| Compound | Symmetry | Method | Theoretical energy band gap [eV] |
|---|---|---|---|
| Bi$_5$SbSe$_2$Te$_7$ | #156 | HSE06@PBE | 0.34 |